{"formula": "In-Ga-Zn oxide (amorphous, 2:3:1 metal atomic ratio)", "case": "In atom (with a share of the trapped electrons; neighbours O at 2.07, 2.14, 2.16 and 2.21 Å; nearest metal Ga at 2.68 Å; 2.1 Å from the defect) at an O vacancy holding one H (charge -1; as H on metal; the missing O was bonded to 1 In and 2 Ga; nearest metals Ga at 1.8 Å, Ga at 1.8 Å, In at 2.1 Å, Ga at 3.6 Å and Ga at 3.6 Å)", "xc": "LAK on r2SCAN geometries", "remark": "such values missed their lab check, which had only other elements; a learned potential made the glass; it may ionize in a larger cell; metals trap two of the electrons, and in HSE06 such forms are almost never as stable as charge +1", "¹¹⁵In quadrupole coupling C_Q (eQV_zz/h) [MHz]": 346, "EFG tensor asymmetry": 0.07}
{"formula": "ruthenium monosilicide", "sg": "No. 221", "case": "F hopping between interstitial positions, F2 atmosphere at 1 bar, treated as a dilute solid solution with no compound precipitation", "xc": "r2SCAN + harmonic transition-state theory", "remark": "not checked against measurements", "log10 permeability in atoms/(m·s) at 100 °C": -23.7, "log10 permeability in atoms/(m·s) at 400 °C": -5.0, "log10 permeability in atoms/(m·s) at 800 °C": 3.7}